Within r2SCAN, a (100)-oriented surface of monoclinic calcium gallate (CaGa2O4) (P2_1/c) is found to have a surface energy per unit area of 1.16 J/m2.